Calculated properties

Sc₄C₂SbTe [P6̄m2, hexagonal], neutral Te-on-Sc antisite defect (site 1 of 2), 32-atom cell, from the pure elements | r2SCAN | formation energy 4.57 eV
TaW₆Mo [P4/mmm, tetragonal], neutral Mo-on-W antisite defect (site 3 of 3), 32-atom cell, from the pure elements | HSE06 (remark: doubtful: it includes the strain energy of another functional's geometry) | formation energy -0.04 eV
Pt3AuZn2 [P4/mmm] | HSE06 | density of states within about 0.4 eV of the Fermi level 0.256 states/eV per atom
MgHgZn₂Te₄ [P3m1, trigonal], neutral Hg-on-Mg antisite defect, 32-atom cell | DD-PBE0+SOC | theoretical widest gap near the Fermi level 0.829 eV | theoretical gap between filled and empty levels 0.829 eV
Sc₄InGeC₂ [P6̄m2, hexagonal], neutral C vacancy defect, 32-atom cell | r2SCAN | mean outward shift of the defect site's first shell of neighbours 0.085 Å | largest shift of a host atom 0.276 Å
MgSc2SnSi [Pmc21] | PBEsol | reflectance at 589 nm 50.89 % | refractive index at 589 nm 2.986 | extinction coefficient at 589 nm 2.904 | refractive index at 193 nm 1.065 | extinction coefficient at 193 nm 2.501
TmPtP [P6̄m2, hexagonal] | r2SCAN | volume 19.0 Å³/atom
TiCoNi₂Al₄ [P4/mmm, tetragonal], Nb-on-Ti substitution, 1 in 4 | PBEsol | density of states within about 0.4 eV of the Fermi level 0.568 states/eV per atom
Nb₃Se₄ [P6₃/m, hexagonal] | HSE06 | density of states within about 0.4 eV of the Fermi level 0.306 states/eV per atom
Zr₂NbSi₂ [P4/mbm, tetragonal], Mn-on-Nb substitution, 1 in 6 | PET-OMat-S (machine-learned potential) | substitution energy 1.01 eV
Al5As2Sb3 [Cm], (010) surface, 4.2 Å film | PET-OMat-S (machine-learned potential) | surface energy 0.48 J/m2
Na₂PtS₂ [Immm, orthorhombic] | HSE06 (remark: doubtful) | mean electron effective mass 0.41 m_e